DFT results

DFT (r2SCAN) run on orthorhombic NbIrSi [Pnma, #62] finished: n(Nb 4d) per atom summed over filled states = 4.3, occupied Nb 4d band centre relative to EF = -2.87 eV, n(Ir 5d) per atom summed over filled states = 8.0, occupied Ir 5d band centre relative to EF = -3.89 eV, n(Si 3p) per atom summed over filled states = 2.9, occupied Si 3p band centre relative to EF = -4.64 eV
r²SCAN+U run on monoclinic La3YFe4O12 [Pm, #6] finished: elastic constant C44 = 103 GPa, elastic constant C55 = 77.9 GPa, elastic constant C66 = 91.3 GPa, elastic constant C15 = 5.4 GPa, elastic constant C25 = -0.9 GPa, elastic constant C35 = 1.1 GPa
DFT (r2SCAN) run on rhombohedral V2PtC [R-3m, #166] finished: K0 = 257 GPa
hybrid DFT (HSE06) run on hexagonal RbUSe2 [P6_3/mmc, #194] finished: calculated energy band gap = 0.75 eV
DFT (r2SCAN) run on monoclinic Na2BeSiO4 [P2_1/c, #14] finished: me* (14° from [10−1]) = 0.50 m_e, electron effective mass perpendicular to that direction = 0.49 m_e
DFT (r2SCAN) run on cubic PrNi2 [Fd-3m, #227] finished: average Pr Bader charge = 1.21 e, average Ni Bader charge = -0.61 e
r²SCAN+rVV10 run on C10H9BrN2O3 [P-1] finished: shortest C–C distance = 1.38 Å, NN C–Br separation = 1.89 Å
DFT (r2SCAN) run on orthorhombic La12Si5Bi [Immm, #71] finished: g(EF) = 0.68 per eV per atom